Compound	Space group	Case	Functional	Remark	Result
tetragonal strontium calcium oxide (Sr4CaO5)	I4/m, No. 87	V_O, at (0, 0, 0.5) on the 2b Wyckoff position	r2SCAN with HSE06 band edges	further charges may be stable	no. of unpaired e⁻ (charge +2) 0.00; no. of unpaired e⁻ (charge +1) 1; no. of unpaired e⁻ (charge 0) 0.00
zircon-type YAsO4	I41/amd	Mg on Y's site	r2SCAN with HSE06 band edges	further charges may be stable	no. of unpaired e⁻ (charge 0) 1; no. of unpaired e⁻ (charge -1) 0.00
yavapaiite-type BaGe(PO4)2	C2/m	Ba vacancy	r2SCAN with HSE06 band edges	-	no. of unpaired e⁻ (charge -1) 1; no. of unpaired e⁻ (charge -2) 0.00
trigonal magnesium aluminum sulfide (Mg2Al2S5)	P-3m1, No. 164	F_S, 2d (1/3, 2/3, z) with z = 0.81	r2SCAN+rVV10 with HSE06 band edges	-	no. of unpaired e⁻ (charge +1) 0.00; no. of unpaired e⁻ (charge 0) 1; no. of unpaired e⁻ (charge -1) 0.00
Ca(SCN)2	C2/c	Si on N's site	r2SCAN with HSE06 band edges	-	no. of unpaired e⁻ (charge +3) 0.00; no. of unpaired e⁻ (charge +2) 1; no. of unpaired e⁻ (charge +1) 0.00; no. of unpaired e⁻ (charge 0) 1; no. of unpaired e⁻ (charge -1) 0.00
Zn2SeS	R3m	S on Zn's site, site 3a at 0 0 0	r2SCAN with HSE06 band edges	further charges may be stable	no. of unpaired e⁻ (charge +2) 0.00; no. of unpaired e⁻ (charge +1) 1; no. of unpaired e⁻ (charge 0) 0.00; no. of unpaired e⁻ (charge -2) 0.00
ε-Bi2O3	-	Cl_O, 8e Wyckoff site, (x, y, z) = (0.13, 0.06, 0.83)	r2SCAN with HSE06 band edges	-	no. of unpaired e⁻ (charge +1) 0.00; no. of unpaired e⁻ (charge 0) 1; no. of unpaired e⁻ (charge -1) 0.00
trigonal BaMg2Bi2 intermetallic	P-3m1, No. 164	Mg_i	r2SCAN+rVV10 with HSE06 band edges	further charges may be stable	no. of unpaired e⁻ (charge +2) 0.00; no. of unpaired e⁻ (charge +1) 1; no. of unpaired e⁻ (charge 0) 0.00